Simulation summary

Calculations on the band of the bend of OH bonded to Si (mixed with the Si-O stretch of OH bonded to Si; motion of the slab's own bonds; 2 modes per cell) at the reacting site before the step O-H* + HfCp(NMe2)3 → O-Hf(C5H5)(NMe2)2* + HNMe2 on (101)-oriented alpha-cristobalite SiO2 with 4.9 Q3 Si-OH surface sites per nm² (1.6 nm² cell) with GGA-PBEsol (remark: such values missed their lab check in r2SCAN+rVV10) yield an ω_harm (intensity-weighted mean) of 991 cm-1.